## vanadium selenide (VSe₂) (C2/m, no. 12)
r2SCAN+D3(BJ) results
volume: 19.4 Å³ per atom

## strontium palladium telluride (SrPdTe) (I4₁md, no. 109), (110) face, film thickness 9.4 Å
SCAN+rVV10 results
ionization potential: 3.80 eV

## iridium indium oxide (IrIn₂O₆) (Pnnm, no. 58), (001) face, film thickness 17.4 Å
HSE06 results
work function: 5.20 eV

## (101) intermetallic TaMo₃ surface (P4/nmm, no. 129), film thickness 9.2 Å
PBEsol results
surface energy: 3.64 J/m²

## lanthanum palladium silver germanide (La₂PdAgGe₂) (P-6m2, no. 187), (11-20) face, film thickness 11.0 Å
rMS-RPBEl results
remark: doubtful: it includes the strain energy of another functional's geometry
surface energy: 1.13 J/m²

## ordered Zn₀.₃₇₅Cd₀.₆₂₅Te (P1, no. 1)
PBEsol results
density: 4.944 g/cm³
mean distance to the nearest neighbour: 2.682 Å
lattice constant a: 8.319 Å
lattice constant b: 8.670 Å
lattice constant c: 8.894 Å
mean distance from Zn to its 4 nearest neighbours: 2.668 Å

## Sc₃AsS₂ (Immm, no. 71), neutral As self-interstitial (Asᵢ), 30-atom supercell, referenced to the pure elements
rMS-RPBEl results
remark: doubtful: it includes the strain energy of another functional's geometry
formation energy: 4.04 eV

## (110) intermetallic Fe₂IrAl₃ surface (P4/mmm, no. 123), film thickness 6.2 Å
HSE06 results
net magnetic moment: 0.84 μB per atom

## ordered InP₀.₁₂₅As₀.₃₇₅Sb₀.₅ (Cm, no. 8), Te substituting for Sb (Te_{Sb}) (site 2 of 4), 1/12 substitution
MS0 results
remark: doubtful: it includes the strain energy of another functional's geometry
substitution energy: -0.07 eV

## (010) intermetallic Fe₂Co₂Al₇ surface (C2/m, no. 12), film thickness 3.7 Å
HSE06 results
net magnetic moment: 0.78 μB per atom

## TiIr2In (P4/mmm)
r²SCAN results
density of states within about 0.4 eV of the Fermi level: 0.391 states/eV per atom

## W3MoGe2Si6 (C2/m), neutral W-on-Ge antisite, 36-atom cell, from the pure elements
r²SCAN results
formation energy: 2.83 eV

## (100) ScGeTe surface (P4/nmm, no. 129), film thickness 17.2 Å
HSE06 results
work function: 4.60 eV

## NiIn4 (R-3m), Zn substituting for In (12-fold site), 1 in 28
LDA results
density of states within about 0.4 eV of the Fermi level: 0.466 states/eV per atom

## rubidium silver fluoride (RbAgF₂) (R-3m, no. 166), (10-10) face, film thickness 5.9 Å
r²SCAN results
electron affinity: 3.21 eV

## cesium thorium iodide (Cs₂ThI₆), thin film exposing the (111) face, ~14 Å thick, indexed on the ordered crystal's axes, outermost I replaced by Cl
HSE12 results
ionization potential: 6.43 eV